NiPdTe (P4/nmm), (201)-oriented surface, treated as non-magnetic; DFT (r2SCAN); workfunction: 4.69 eV
Lu<sub>6</sub>ScIn<sub>5</sub>O<sub>18</sub> (Cm); r2SCANh; volume per atom: 13.4 A^3/atom
Y<sub>4</sub>Ni<sub>3</sub>Ir (Pmm2); DFT (r2SCAN); mean energy for a set of vacant lattice sites: 1.68 eV
NaWO<sub>3</sub> (Pm-3m); DFT (r2SCAN); magnetic moment: 0.00 μB/atom
PdSe2O5 (C2/c); DD-r2SCANH with spin-orbit coupling; energy by which the lowest direct gap exceeds the band gap with the DD-r2SCANH functional: 0.00 eV
K<sub>2</sub>UTeO<sub>7</sub> (P2<sub>1</sub>/c); r2SCAN+rVV10; ρ: 5.47 g cm⁻³; energy relative to the most stable decomposition products: -52 meV/atom; E<sub>coh</sub>: 5.07 eV/atom
Mg<sub>2</sub>Si<sub>2</sub>AsP<sub>3</sub> (C2), (11-1)-oriented surface; band alignment (HSE06, as a correction to r2SCAN+rVV10); height of the HSE06 conduction band edge above the water reduction level at pH 7: 0.13 eV; OER driving force of photogenerated holes at pH 7 from HSE06: 0.54 eV; lesser of the H₂ and O₂ evolution margins in neutral water at the lowest-energy facet with the HSE06 hybrid functional: 0.13 eV
dimorphite (As<sub>4</sub>S<sub>3</sub>) (Pnma), (100)-oriented surface; r2SCAN+rVV10; surface energy σ: 0.16 J m⁻²